Calculated properties

[r²SCAN] 2H-WS2, Mo on the W site neighboring C on the S site, 2H polytype, at the measured lattice, charge 0, Cs symmetry, local vibrational mode: the highest of 5: KE(defect C)/KE(mode) = 0.96, tilt of the defect C atom's oscillation direction away from the c-axis = 85 °
[r²SCAN] 2H-WSe2 in P63/mmc, Cl on Se's site next to interstitial H, 2H polytype, at the measured lattice, charge 0, Cs symmetry, local vibrational mode: the highest of 3, mainly a stretch of W-H: KE(defect H)/KE(mode) = 0.99, tilt of the defect H atom's oscillation direction away from the c-axis = 45 °
[r²SCAN] GaN, Be interstitial defect neighboring B on the Ga site, charge 0, C1 but nearly Cs symmetry, local vibrational mode: the 8th highest of 13, mostly of atoms other than the defect's B and Be, in a phonon gap: KE(defect Be)/KE(mode) = 0.04
[r²SCAN] HfZrO4 in Pc, C on O's site next to La on Zr's site, polar orthorhombic phase, Hf and Zr in alternate (001) planes, charge -1, at a 4-fold site of O, C1 symmetry, local vibrational mode: the only one, an asymmetric Hf-C-Zr stretch: KE(defect C)/KE(mode) = 0.86
[r²SCAN] monoclinic Ga2O3, H interstitial defect neighboring Zr on the Ga site, charge 0, at a 6-fold site of Ga, Cs symmetry, local vibrational mode: the 2nd highest of 3: KE(defect H)/KE(mode) = 0.93, modal KE fraction (O neighbour, 2.25 Å from defect H) = 0.05
[r²SCAN] monoclinic ZrO2 in P21/c, N on O's site next to Sr on Zr's site, charge +3, at a 3-fold site of O, C1 symmetry, local vibrational mode: the highest of 2: KE(defect N)/KE(mode) = 0.56, kinetic energy distribution (KED) fraction for the more strongly contributing of 2 O atoms located 1.27 Å from the defect N = 0.29, fraction of the mode's kinetic energy on an O atom 1.27 Å from the defect's N (smaller fraction of 2 such atoms) = 0.15
[r²SCAN] quartz-type GeO2, Si on the Ge site neighboring Si on the Ge site, charge 0, C1 symmetry, local vibrational mode: the 13th highest of 16, in a phonon gap: fractional contribution of one of the defect's two silicon atoms to the kinetic energy of the mode = 0.05, mode kinetic energy fraction on the 4th largest contributor of the 4 O neighbours 1.63 Å from the defect's Si = 0.03
[r²SCAN] zinc-blende Si0.5Ge0.5, O interstitial defect neighboring P on the Ge site, an ordered alloy, charge -1, C2v symmetry, local vibrational mode: the highest of 8, an asymmetric Si-O-Si stretch: KE(defect O)/KE(mode) = 0.80, greater of the fractional contributions to the mode kinetic energy from the 2 Si neighbours 1.72 Å away from the O of the defect = 0.10, kinetic energy fraction of the mode localized on the smaller contributor of the 2 Si neighbors at 1.72 Å from the defect O = 0.10, displacement angle θ relative to ⟨110⟩ (defect O) = 0 °
[r²SCAN] C in Fd-3m, cubic, substitutional Mg neighboring substitutional B, charge 0, Cs but nearly C3v symmetry, local vibrational mode: the highest of 2, mainly a stretch of C-B: fraction of the mode's kinetic energy on a C atom 1.51 Å from the defect's B atom = 0.33, KE(defect B)/KE(mode) = 0.32, greater of the fractional contributions to the mode kinetic energy from the 2 C neighbours 1.52 Å away from the B of the defect = 0.08, kinetic energy fraction of the mode localized on the smaller contributor of the 2 C neighbors at 1.52 Å from the defect B = 0.07, displacement angle θ relative to ⟨111⟩ (defect B) = 19 °
[r²SCAN] wurtzite AlN in P63mc, Zr on Al's site next to interstitial N, charge 0, Cs symmetry, local vibrational mode: the only one: mode kinetic energy fraction on N at 1.48 Å from the defect's N = 0.46, KE(defect N)/KE(mode) = 0.45, modal KE fraction (Al neighbour, 1.78 Å from defect N) = 0.03, tilt of the defect N atom's oscillation direction away from the c-axis = 77 °
[r²SCAN] GaAs, Be on the Ga site neighboring an As-on-Ga antisite, charge +1, Cs symmetry, local vibrational mode: the 3rd highest of 3: KE(defect Be)/KE(mode) = 0.93, modal KE fraction (As neighbour, 2.35 Å from defect Be) = 0.03, modal KE fraction (As neighbour, 2.31 Å from defect Be) = 0.03, displacement angle θ relative to ⟨110⟩ (defect Be) = 14 °
[r²SCAN] rhombohedral LaAlO3 in R-3c, rhombohedral, H interstitial defect neighboring Mg on the Al site, charge 0, C1 symmetry, local vibrational mode: the highest of 4, mainly a stretch of O-H (remark: may depend on the cell's size and k-points): KE(defect H)/KE(mode) = 0.93, modal KE fraction (O neighbour, 0.99 Å from defect H) = 0.07, tilt of the defect H atom's oscillation direction away from the c-axis = 46 °
[r²SCAN] alpha-quartz SiO2, Cu interstitial defect neighboring Al on the Si site, charge +1, C1 symmetry, local vibrational mode: the 2nd highest of 2, mostly of atoms other than the defect's Al, in a phonon gap (remark: may lie within the host's longitudinal optical band): kinetic energy distribution (KED) fraction for the more strongly contributing of 2 O atoms located 1.81 Å from the defect Al = 0.38, fraction of the mode's kinetic energy on an O atom 1.81 Å from the defect's Al (smaller fraction of 2 such atoms) = 0.27, fraction of the mode's kinetic energy on a nearby Si atom (larger contribution of 2 such atoms) = 0.16, normalised kinetic energy distribution (KED) weight of the Si atom contributing less to the mode out of 2 nearby = 0.11
[r²SCAN] hexagonal La2O3 in P-3m1, trigonal, N on the O site neighboring Al on the La site, charge +4, at a 4-fold site of O, C1 symmetry, local vibrational mode: the 6th highest of 6: modal KE fraction (O neighbour, 1.37 Å from defect N) = 0.42, modal KE fraction (O neighbour, 1.34 Å from defect N) = 0.36, KE(defect N)/KE(mode) = 0.12, modal KE fraction (O neighbour, 1.77 Å from defect Al) = 0.05, KE(defect Al)/KE(mode) = 0.02
[r²SCAN] CaF2 in Fm-3m, cubic, F vacancy defect neighboring O on the F site, charge -1, C2v symmetry, local vibrational mode: the 2nd highest of 3: KE(defect O)/KE(mode) = 0.60, greater of the fractional contributions to the mode kinetic energy from the 2 Ca neighbours 2.23 Å away from the O of the defect = 0.04, kinetic energy fraction of the mode localized on the smaller contributor of the 2 Ca neighbors at 2.23 Å from the defect O = 0.04, displacement angle θ relative to ⟨110⟩ (defect O) = 1 °
[r²SCAN] zinc-blende InP in F-43m, B on In's site next to interstitial H, charge -1, C3v symmetry, local vibrational mode: the 6th highest of 7 found about its light atoms, in a phonon gap (remark: the defect has a further local mode, which wasn't calculated): fraction of the mode's kinetic energy on a P atom 2.07 Å from the defect's B atom (largest fraction among 3 such atoms) = 0.26, 2nd highest kinetic energy distribution (KED) fraction among the 3 phosphorus atoms 2.07 Å from the defect's boron = 0.18, mode KE fraction on one P at 2.07 Å from defect B (3rd highest of 3 values) = 0.17, KE(defect B)/KE(mode) = 0.12
[r²SCAN] alpha-SnO in P4/nmm, tetragonal, H interstitial defect neighboring Na on the Sn site, charge 0, C1 symmetry, local vibrational mode: the highest of 3, mainly a stretch of O-H: KE(defect H)/KE(mode) = 0.94, modal KE fraction (O neighbour, 0.98 Å from defect H) = 0.06, tilt of the defect H atom's oscillation direction away from the c-axis = 39 °
[r²SCAN] theta-Al2O3 in C2/m, N on O's site next to interstitial H, charge 0, at a 3-fold site of O, Cs symmetry, local vibrational mode: the 2nd highest of 2, a bend or wag of H across its bond to N (remark: may lie within the host's longitudinal optical band): KE(defect H)/KE(mode) = 0.72, KE(defect N)/KE(mode) = 0.15, modal KE fraction (Al neighbour, 1.82 Å from defect N) = 0.02
[r²SCAN] MgO, O vacancy defect neighboring B on the Mg site, charge +2, Cs symmetry, local vibrational mode: the 4th highest of 4: KE(defect B)/KE(mode) = 0.57, modal KE fraction (O neighbour, 1.40 Å from defect B) = 0.08, kinetic energy distribution (KED) fraction for the more strongly contributing of 2 O atoms located 1.41 Å from the defect B = 0.07, fraction of the mode's kinetic energy on an O atom 1.41 Å from the defect's B (smaller fraction of 2 such atoms) = 0.07, displacement angle θ relative to ⟨111⟩ (defect B) = 2 °
[r²SCAN] beta-Si3N4, Si-on-N antisite neighboring Mg on the Si site, charge -1, C1 symmetry, local vibrational mode: the 4th highest of 6, mostly of atoms other than the defect's Mg, in a phonon gap (remark: the structure may be metastable in r2SCAN): modal KE fraction (N neighbour, 1.92 Å from defect Mg) = 0.42, fraction of the mode's kinetic energy on a nearby Si atom (larger contribution of 2 such atoms) = 0.16, normalised kinetic energy distribution (KED) weight of the Si atom contributing less to the mode out of 2 nearby = 0.11, modal KE fraction (N neighbour, 2.50 Å from defect Mg) = 0.06, KE(defect Mg)/KE(mode) = 0.04
[r²SCAN] anatase (TiO2), H interstitial defect neighboring Y on the Ti site, charge 0, C1 but nearly Cs symmetry, local vibrational mode: the 2nd highest of 2, a bend or wag of H across its bond to O: KE(defect H)/KE(mode) = 0.79, modal KE fraction (O neighbour, 0.97 Å from defect H) = 0.04, tilt of the defect H atom's oscillation direction away from the c-axis = 90 °
[r²SCAN] cuprite Cu2O, H interstitial defect neighboring Na on the Cu site, charge +1, C1 symmetry, local vibrational mode: the 6th highest of 6, mostly of atoms other than the defect's H, in a phonon gap (remark: the structure may be metastable in r2SCAN; may lie within the host's longitudinal optical band): modal KE fraction (O neighbour, 0.98 Å from defect H) = 0.54, squared amplitude of the normalized mass-weighted eigenvector on a Cu atom close to the defect = 0.16, KE(defect H)/KE(mode) = 0.07
[r²SCAN] zircon-type ZrSiO4, H interstitial defect neighboring P on the Si site, charge -2, C1 symmetry, local vibrational mode: the 2nd highest of 2, a bend or wag of H across its bond to P (remark: the structure may be metastable in r2SCAN): KE(defect H)/KE(mode) = 0.95, tilt of the defect H atom's oscillation direction away from the c-axis = 37 °
[r²SCAN] ZnO, Sn on the Zn site neighboring Al on the Zn site, charge +1, Cs symmetry, local vibrational mode: the 2nd highest of 7 (remark: the structure may be metastable in r2SCAN): KE(defect Al)/KE(mode) = 0.41, kinetic energy distribution (KED) fraction for the more strongly contributing of 2 O atoms located 1.78 Å from the defect Al = 0.30, fraction of the mode's kinetic energy on an O atom 1.78 Å from the defect's Al (smaller fraction of 2 such atoms) = 0.25, tilt of the defect Al atom's oscillation direction away from the c-axis = 89 °
[r²SCAN] 3C-SiC in F-43m, B on Si's site next to P on Si's site, 3C polytype, charge 0, Cs symmetry, local vibrational mode: the 2nd highest of 4, mostly of atoms other than the defect's P and B, in a phonon gap: fraction of the mode's kinetic energy on a C atom 1.84 Å from the defect's P atom = 0.03
[r²SCAN] CuAu-I ordered InGaAs2 in P-4m2, Si on Ga's site next to Zn on Ga's site, In and Ga in alternate (001) planes (the real alloy is mostly random), charge 0, Cs symmetry, local vibrational mode: the 2nd highest of 3, mainly a stretch of As-Si: KE(defect Si)/KE(mode) = 0.82, kinetic energy distribution (KED) fraction for the more strongly contributing of 2 As atoms located 2.42 Å from the defect Si = 0.10, modal KE fraction (As neighbour, 2.41 Å from defect Si) = 0.03, fraction of the mode's kinetic energy on an As atom 2.42 Å from the defect's Si (smaller fraction of 2 such atoms) = 0.02, tilt of the defect Si atom's oscillation direction away from the c-axis = 57 °